First-principles data

[HSEsol] Sc2GeSb2S7 (P-3m1): calculated smallest direct gap = 1.075 eV
[PBEsol] MgCd5Se3Te3 (P3m1), -0.5% uniaxial strain along [0001]: mean transverse strain = 0.154 %
[PBEsol] WMo2 (Fmmm), +2% uniaxial strain along [001], other dimensions held: density of states within about 0.2 eV of the Fermi level = 0.547 states/eV per atom, mean Fermi velocity = 7.672 10⁵ m/s, uniaxial stress, positive in tension = 8.807 GPa
[PET-OMat-S (machine-learned potential)] Sn2CSi5 (Cmm2), under 1 GPa: volume = 20.5 Å³ per atom
[PBE] ordered LiIn0.5Ga0.5O2 (P2/m): volume = 10.4 Å³ per atom
[HSE06] GeSSe, two-dimensional crystal, in the HfSSe lattice: calculated band gap = 1.06 eV
[LDA] potassium telluride (K2Te) (Fm-3m), shear strain of +2.25% between the [001] and [110] directions: energy relative to the unstrained cell = 0.462 meV/atom, shear stress = 0.165 GPa
[rev-vdW-DF2] Ge2As2Te5 (P-3m1), ε_biax = +1.6% in the (0001) plane: strain normal to the (0001) plane = -1.749 %
[PBE] Cd2Bi intermetallic (Fmmm) (remark: doubtful): volume = 26.5 Å³ per atom
[PBE] palladium nickel silicide (Pd3Ni5Si8) (Cm), uniaxial strain ε = +3% along [001]: volume = 13.4 Å³ per atom
[r²SCAN+rVV10] InBSb2 (Pmma): density of states within about 0.2 eV of the Fermi level = 0.288 states/eV per atom
[MACE-MPA-0 (machine-learned potential)] zinc-blende CdSe, ε_biax = +1% in the (001) plane: energy relative to the unstrained cell = 0.606 meV/atom, mean in-plane stress, positive in tension = 0.321 GPa